The (101) surface of La4RhPd (P4/mcc) (9.5 Å film) was studied in HSEsol, where its calculated band gap equals 0.00 eV. Within PET-OMAD-S (machine-learned potential), Sn incorporated on the Al sublattice (Sn_Al) (site 1 of 2) in rhombohedral TiPd4Al3 (R-3m) (1 in 12) is found to have an energy of substitution of 1.15 eV. Within vdW-DF, tetragonal WRhPtNi (100) (I-4m2) (3.8 Å film) is found to have a work function of 4.93 eV. Li incorporated on the Hf sublattice (Li_Hf) in 1T-HfS2 (1 in 9) was studied in DFT (LDA) (remark: doubtful: it includes the strain energy of another functional's geometry), where its energy of substitution equals 5.40 eV. Pb incorporated on the In sublattice (Pb_In) in monoclinic Mg7In2Ga2 (C2/m) (1 in 6) was studied in DFT (LDA) (remark: doubtful: it includes the strain energy of another functional's geometry), where its energy of substitution equals 0.14 eV. orthorhombic RbCa2Cl5 (100) (Immm) (8.4 Å film) was studied in BLYP+D3(BJ), where its EA equals 1.40 eV. A neutral Hg-on-Mg antisite in MgHg3Se2Te2 (Cmm2) (32-atom cell) was studied in DFT-r2SCAN, where its mean radial shift ⟨Δr⟩ of the defect's first neighbours (negative if inward) equals 0.065 Å and its maximum displacement of a host atom from its unrelaxed position equals 0.070 Å. Within DFT-PBEsol, CuMoO4-III (remark: not the ground state) is found to have a spin polarization near the Fermi level of -15.13 % and a maximum site-projected spin moment of 0.540 Bohr magnetons. Within DFT-PBEsol, tetragonal Au2AgAl (P4/mmm) is found to have a lowest q = 0 optical phonon frequency ν_opt (minus sign if imaginary) of 63.21 cm^-1. cubic La3RhIn4 (Im-3m) was studied in DFT-r2SCAN, where its average volume per atom equals 27.9 A^3/atom. Within DFT-PBEsol, 5H-CaAlSi is found to have a mean density of states in a window of roughly ±0.4 eV centred on E_F of 0.334 states/eV per atom. Within DFT-r2SCAN, monoclinic AgCuO2 (P2_1/c) is found to have an a-axis lattice constant of 5.832 Å, a lattice constant b of 3.278 Å, a cell length c of 5.100 Å, a density ρ of 7.298 g/cc, a nearest-neighbor distance averaged over all atoms of 1.926 Å and a conventional unit cell angle β of 108.3 degrees. Within DFT-r2SCAN, Re incorporated on the Ta sublattice (Re_Ta) in Ta2GaC MAX phase (1 in 16) is found to have an energy of substitution of 1.81 eV. Within DFT-r2SCAN, Pt incorporated on the Cu sublattice (Pt_Cu) in monoclinic CoAu2CuSn4 (P2/m) (1 in 4) is found to have an a-axis lattice constant of 5.319 Å, a lattice constant b of 4.167 Å, a cell length c of 7.227 Å, a mean dopant–neighbour distance over the 8 closest atoms of 2.734 Å and a relative change in volume per atom of 0.723 %. Within DFT (LDA), the (010) surface of α-PbO2 (Pbcn) (14.8 Å film) is found to have a valence band maximum below the vacuum level of 7.53 eV. Within DFT-PBEsol, a (101) film of BaRu2As2 (about 8 Å thick (on the ordered crystal's own axes), with P for the outermost As) is found to have a nearest-neighbor distance averaged over all atoms of 2.514 Å, an out-of-plane distance between the outermost atoms of 6.266 Å and a nearest-neighbour distance from a substitution site to the rest of the slab of 2.250 Å. Within DFT-HSE06, rhombohedral Ag4Cu3Al (11-20) (R3m) (4.2 Å film) is found to have a mean density of states in a window of roughly ±0.2 eV centred on E_F of 0.357 states/eV per atom. hexagonal ZrIrP (10-10) (P-62m) (5.5 Å film) was studied in rev-vdW-DF2 (remark: doubtful: it includes the strain energy of another functional's geometry), where its γ_surf equals 2.35 J m-2. KAuGa2Te4 (I-4) was studied in PET-OMat-S (machine-learned potential) (remark: doubtful: it relaxed to a cell whose proportions differ from the given one's by over 8%), where its heat of formation equals -0.37 eV atom⁻¹. Within MACE-MPA-0 (machine-learned potential), Ru incorporated on the Al sublattice (Ru_Al) in pseudobrookite-type Al2TiO5 (1 in 12) is found to have an energy of substitution of 6.29 eV. Within SOGGA11, B substituting for Sn in Cu2ZnSnSe4 (I-42m) (1 in 4) (remark: doubtful: it includes the strain energy of another functional's geometry) is found to have an energy of substitution of 1.14 eV. Within DFT-PBEsol, monoclinic Be2HgZn3S6 (C2) is found to have an electron effective mass of 0.24 m_e. Within DFT-HSE06, a neutral K vacancy in RbKPdBr4 (Pmmm) (28-atom cell) is found to have a calculated maximum bandgap in the neighbourhood of the Fermi energy of 2.267 eV, a calculated E_gap (HOMO-LUMO) of 0.020 eV, a net spin magnetic moment per cell of 1 Bohr magnetons and a maximum site-projected spin moment of 0.107 Bohr magnetons. The (101) surface of Hf4FePt (P4/mcc) (4.2 Å film) was studied in r2SCAN+rVV10, where its γ_surf equals 2.17 J m-2.